- fluorinated m-HfO₂(001) with a bridging-F coverage of 7.6 nm⁻², subsequently modified by exchanging O for 2 F at 0.9 nm⁻², recoil ejection of HfF3 from the surface, one trajectory at a recoil energy of 23.94 eV, collective outward-normal kick to HfF₃ including bridging ligands, 4 Hf-O and 3 F-Hf surface bonds, Hf 2.30 Å below the highest atom, 1.06 nm² cell, 0 K, departing species defined as the kicked atoms and any ligands hanging on them, excluding any that split off: r²SCAN molecular dynamics (remark: may be off, as the trajectory didn't conserve energy well) kinetic energy of the departing fragment along the surface normal at t = 13.29 fs 20.70 eV, kinetic energy of the departing fragment along the surface normal at t = 26.16 fs 16.42 eV, kinetic energy of the departing fragment along the surface normal at t = 39.89 fs 13.44 eV, kinetic energy of the departing fragment along the surface normal at t = 54.9 fs 11.18 eV, kinetic energy of the departing fragment along the surface normal at t = 72.59 fs 9.12 eV, kinetic energy of the departing fragment along the surface normal at t = 90.39 fs 8.29 eV